With BEEF-vdW on rev-vdW-DF2 geometries, we obtain for an ordered monolayer of the carboxylic acid C11H5F17O2 (R-COOH → RCOO* + ½ H2, R = 1H,1H,2H,2H-perfluorodecyl) on clean NiAl(110) surface (surface density 2.89 molecules per nm², 1 in each cell) (remark: this kind of calculation missed its lab check; such changes were mostly too negative) a change in work function on coating of 0.22 eV. Calculations on gold substituting for hafnium in hafnon (HfSiO₄) with hybrid DFT (HSE06) (remark: spin-orbit coupling matters here, and is left out; less sure for a partly filled d or f shell; the host's gap may be too narrow) yield a transition level above valence band (0/-1) of 1.62 eV, a transition level below conduction band (0/-1) of 5.62 eV, a transition level above valence band (-1/-2) of 2.80 eV, a transition level below conduction band (-1/-2) of 4.45 eV, a transition level above valence band (-2/-3) of 4.89 eV and a transition level below conduction band (-2/-3) of 2.36 eV. Calculations on the reaction MoH2Cp2* + H* → MoHCp2* + H2* on Mo/Si-terminated tetragonal MoSi2(110) with RPBE//rev-vdW-DF2 yield an activation barrier from the separately adsorbed reactants of 0.33 eV. Calculations on Co(CH₂CHCH₂)(CO)₃* → Co(CH₂CHCH₂)(CO)₂* + CO* over CoSi(100) terminated by Co and Si, Cl precoverage 6.4 nm⁻² (slab cell with a surface area of 1.56 nm²) with harmonic transition-state theory on r2SCAN+rVV10//rev-vdW-DF2 (remark: the same calculation in rev-vdW-DF2 missed its lab check on clean surfaces' barriers; the barrier may be too high, as the path starts above the reactants' lowest state; the saddle has no imaginary mode on a rigid slab; the surface itself rearranges; the energy of spin polarization is rev-vdW-DF2's; the layer rearranges into a higher form than its reference, and a lower one may exist; the slab's lower magnetic state isn't used; may be too fast, as any rise to the separated fragments isn't counted) yield a log10 of the reaction probability per collision from the gas (300 °C, if the layer doesn't block it) of -10.6. Calculations on antisite carbon on the silicon sublattice next to scandium substituting for silicon in 4H-SiC (4H polytype, charge 0, spin 1/2, on the hexagonal site of Si and the quasi-cubic site of Si, about Cs symmetry, nucleus: C with 1 C at 1.41 Å, 2 Si at 1.91 Å and 1 Sc at 2.23 Å, 3.31 Å from the atom with the most spin) with r2SCAN on HSE06 geometries (remark: in a test radical the isotropic part was over 25% off the all-electron value) yield an isotropic ¹³C hyperfine coupling a of 10.6 MHz and an axial ¹³C hyperfine coupling b (A∥ = a + 2b) of 6.54 MHz. Calculations on one impact of a neutral 50 eV Ar atom on fluorinated monoclinic HfO2(-111), with 18.3 F per nm² (incident at 75° from the normal, on a line that passes 0.66 Å from F 1.8 Å above the top and 1.29 Å from F 1.0 Å above the top, slab at 0 K, depths below the host's highest atom, negative above it) with r2SCAN molecular dynamics (remark: one trajectory, not a mean) yield a kinetic energy of the projectile (at 0.8 fs) of 50.02 eV, a kinetic energy of the projectile (at 5 fs) of 49.98 eV, a kinetic energy of the projectile (at 9.2 fs) of 49.87 eV, a kinetic energy of the projectile (at 13.4 fs) of 49.76 eV, a kinetic energy of the projectile (at 17.6 fs) of 49.81 eV and a kinetic energy of the projectile (at 21.8 fs) of 49.92 eV. Calculations on zinc blende AlN with Mg on 12.5% of the cation sites and compensating vacancies on 4.17% of the N sites (stress-free, one quasi-random Al42Mg6N46 cell) with DFT (PBEsol) (remark: not checked against measurements) yield an energy relative to the wurtzite phase of 74.9 meV per formula unit. Calculations on lithium substituting for gallium next to interstitial hydrogen in β-Ga₂O₃ in C2/m, #12 (charge 0, at a 4-fold site of Ga, C1 symmetry, local vibrational mode: the 2nd highest of 2, a bend or wag of H across its bond to O) with HSE06 at r2SCAN's lattice (remark: may lie within the host's longitudinal optical band) yield a harmonic wavenumber of 854 cm-1. Calculations on a Ga atom (bonded to 4 O; 3.77 Å from the defect) at interstitial H (charge -1; as a hydroxyl; nearest metals Zn at 2.4 Å, Ga at 2.4 Å, Ga at 2.4 Å, Ga at 2.5 Å and Ga at 2.7 Å) in amorphous oxide with a metal composition of In:Ga:Zn = 1:4:1 with HSE06 on r2SCAN geometries (remark: such values missed their lab check; a learned potential made the glass; metals trap two of the electrons, and in HSE06 such forms are almost never as stable as charge +1; includes a lasting rearrangement of the glass) yield a quadrupole coupling C_Q of ⁷¹Ga of -11.2 MHz. With ωB97M-V/C-PCM//B3LYP-D4, we obtain for the aqueous cleavage of the Si-O bond of Si(C(CH3)3)(OH)2-OSiH3 (a cluster model of a low-k film or a silane's monolayer) by water (helped by H3PO4) (plus 3 explicit H2O, etchant conc. 1 M, proceeding associatively) (remark: this method missed its lab check; in ωB97M-V/SMD it lies below a neighboring minimum, so is no barrier from that side) a Gibbs energy of the first transition state relative to the separated reactants (Si-O forms and 2 H transfers, 25 °C) of 114.2 kJ/mol. Calculations on the gas-phase reaction Hf(CH3)2Cp2 + SiCl(OSiH3)3 → Hf(CH3)2CpCl + Si(OSiH3)3(cyclo[CHCHCHCHCH]) (second reactant: a molecular model of a chloride; surface modeled: silica) with ωB97X-D3(BJ) yield a transition-state entropy at 298 K and 1 bar (relative to the separated reactants, singlet path, step 1 of 2) of -230.5 J/(mol K) and a zero-point contribution to the transition-state enthalpy (relative to the separated reactants, singlet path, step 1 of 2) of 6.0 kJ/mol. With HSE06 ΔSCF on r2SCAN+rVV10 geometries, we obtain for a C atom (in C6H16HfN2; bonded to 3 H and N; one of 2 alike) of the adsorbed product of the step O-H* + O-Hf(NEtMe)3* → (O)2Hf(NEtMe)2* + HNEtMe (earlier: Hf(NEtMe)4 binds at O-H and loses NEtMe as HNEtMe) on hydroxylated (001) surface of monoclinic ZrO₂ with 7.5 bridging OH groups per nm² (surface coverage 0.93 nm⁻²) (remark: not checked against measurements; the product may have lower forms) a core-level C 1s binding-energy shift (relative to C bonded to 3 H and N in gaseous Hf(NEtMe)4, a mean over 4 such atoms) of -0.07 eV.